Calculated properties

r²SCAN+D3(BJ) run on ordered Hf0.5Zr0.5S2 (#10) finished: E_mix (ref. HfS2 and ZrS2, both R-3m) = 0.994 meV atom⁻¹